First-principles data

formula & symmetry & system & theory & result \\
\hline
C16H6O8Pb2 & C2/m & H vacancy, site 8j at 0.09 0.38 0.72 & r²SCAN+rVV10 with HSE06 band edges & unpaired-electron count n$_{unp}$ at a net charge of +1 0.00; unpaired-electron count n$_{unp}$ at a net charge of 0 1; unpaired-electron count n$_{unp}$ at a net charge of -1 0.00 \\
Zn$_{0.5}$Mg$_{0.5}$GeO$_3$ & R$\bar{3}$ & disordered solid solution & r2SCAN & heat of formation -2.05 eV/atom \\